{"formula": "monoclinic HfO2", "sg": "P21/c", "case": "interstitial Li, charge 0, spin 1/2, about C1 symmetry, nucleus: Hf with 7 O at 2.05 to 2.26 Å, 5.62 Å from the atom with the most spin", "xc": "DD-PBE0 on HSE06 geometries", "remark": "this charge is never the stable one", "Voronoi spin population of the atom [electrons]": 0.010}
{"formula": "diamond cubic silicon", "sg": "Fd-3m, No. 227", "case": "cobalt at a substitutional site, charge -1, spin 1, about Cs symmetry, nucleus: Si with 4 Si at 2.33 to 2.36 Å, 3.89 Å from the atom with the most spin, mean of 4 alike", "xc": "r2SCAN on HSE06 geometries", "Voronoi spin population of the atom [electrons]": 0.022}
{"formula": "zinc-blende silicon carbide", "case": "complex formed by a silicon vacancy and a nitrogen substitutional on carbon, 3C polytype, charge 0, spin 3/2, about C3v symmetry, nucleus: Si with 4 C at 1.84 to 1.90 Å, 1.84 Å from the atom with the most spin, mean of 6 alike", "xc": "DD-PBE0 on HSE06 geometries", "remark": "a state with opposed spins is lower; not HSE06's ground state", "Voronoi spin population of the atom [electrons]": 0.012}
{"formula": "α-quartz silica", "sg": "P3221, No. 154", "case": "complex formed by a fluorine interstitial defect and an aluminum substitutional on silicon, charge -1, spin 1/2, about C1 symmetry, nucleus: Si with 4 O at 1.59 to 1.62 Å, 3.14 Å from the atom with the most spin", "xc": "r2SCAN on HSE06 geometries", "Voronoi spin population of the atom [electrons]": -0.001}